[r²SCAN ΔSCF on r²SCAN+rVV10 geometries] clean Pt(111), surface Pt atom (bonded to 9 Pt, and to N of the adsorbate; 0.1 Å above the adsorbate-free surface's top heavy atom; one of 2 alike) beside reacted SiH(NMe2)3 (split into C6H18N3Si (on Pt) and H (on Pt)), coverage 0.94 per nm² (remark: its lab check passed, but had no case like this; other products may be lower): Pt 4f7/2 BE (vs. EF, one-point calibration to experiment) = 71.32 eV, Pt 4f7/2 CLS relative to the substrate component = 0.26 eV, initial-state part of BE(Pt 4f7/2) − BE(substrate Pt 4f7/2) = 0.17 eV, Pt 4f7/2 XPS shift due to final-state effects, measured from the substrate's own peak = 0.09 eV